Computed values

## YCuIn in P-62m, #189
LDA results
remark: doubtful: it includes the strain energy of another functional's geometry
formation energy: -0.50 eV per atom

## PtSeTe in P-3m1, #164
r2SCAN+D3(BJ) results
lattice constant a: 3.904 Å
lattice constant c: 20.42 Å

## SrPdO3 in Cmcm, #63
MACE-MPA-0 (machine-learned potential) results
volume: 12.7 Å³ per atom

## Y2Se2Te in Immm, (100) surface, 8.4 Å film
r2SCAN results
electron affinity: 3.32 eV

## Ti3CrN4 in Pmmm, #47
r2SCAN results
density of states within about 0.4 eV of the Fermi level: 0.405 states/eV per atom
spin polarisation near the Fermi level: 5.04 %
largest spin moment on one atom: 2.365 μB

## ordered AlSCl0.5Br0.5 in Cm, #8, selenium-for-sulfur substitution (SeS) (site 2 of 2), on 1 of 12 sublattice sites
LDA results
remark: doubtful: it includes the strain energy of another functional's geometry
substitution energy: 0.59 eV

## Ca2CoTeO6 in P21/c
r2SCAN+rVV10 results
formation energy: -2.21 eV per atom

## ZrPtSi in P-62m, #189
r2SCAN results
lattice constant a: 6.589 Å
lattice constant c: 3.931 Å
density: 10.60 g/cm³
mean distance to the nearest neighbour: 2.576 Å
shortest distance between two atoms: 2.483 Å

## Fe6CoPd5 in Immm, #71
PET-OMat-S (machine-learned potential) results
bulk modulus: 145 GPa

## V9Zn2Si16 in P1, #1, long dopant–dopant distance
LDA results
density of states within about 0.4 eV of the Fermi level: 0.458 states/eV per atom

## Mn2CoO6 in C2/m, #12, freestanding sheet, 1-layer slab
rVV10 results
remark: not the ground state
work function: 7.90 eV

## La4Zn2In in R-3m, (0001) surface, 8.4 Å film
HSE06 results
calculated band gap: 0.00 eV

## Na2CdSiSe3S in Cm, #8
HSE06 results
formation energy: -0.91 eV per atom

## Ba6CaMg in I4/mmm, #139
PBEsol results
elastic constant C33: 9.25 GPa
elastic constant C44: 11.72 GPa
Poisson's ratio (Hill average): 0.257
longitudinal speed of sound in a polycrystal: 2.168 km/s
transverse speed of sound in a polycrystal: 1.240 km/s
elastic Debye temperature: 110.7 K

## Ge6SnSe8 in R-3, sheet, 1 layer
LDA results
electron effective mass: 0.37 electron masses

## BiSb5SeTe8 in Cm, #8, freestanding sheet, 1-layer slab
r2SCAN+rVV10 results
remark: doubtful: it includes the strain energy of another functional's geometry
formation energy: -0.11 eV per atom

## CrAlF6 in R-3, (11-20) surface, 5.0 Å film
LDA results
largest spin moment on one atom: 2.911 μB

## Au3Cu in R-3m, (11-20) surface, 8.5 Å film
r2SCAN+SOC results
work function: 4.92 eV

## Zr2Pd4ZnAl in P-3m1, #164, neutral zinc monovacancy (VZn), pure-element reservoirs, 72-atom supercell
AM05 results
remark: doubtful: it includes the strain energy of another functional's geometry
formation energy: 1.72 eV

## PtAgCu2 in P4/mmm, #123
PBEsol results
bulk modulus: 174 GPa

## SrSbO2Cl(0 1 0) in P2_1/m, #11, 12.5 Å slab
PBEsol results
surface energy: 0.45 J/m²

## LaB2C in R-3m, #166, tantalum-for-lanthanum substitution (TaLa) (3-fold site), on 1 of 6 sublattice sites
PBEsol results
substitution energy: 1.74 eV

## CaLu2O4 in Fd-3m, #227, neutral lutetium monovacancy (VLu), 28 atoms per supercell
r2SCAN results
net spin moment of the cell: 3 μB
largest spin moment on one atom: 0.449 μB

## ordered Rb0.5K0.5CdAs(11-20) in P-3m1, #164, 4.5 Å slab
HSE06 results
electron affinity: 1.40 eV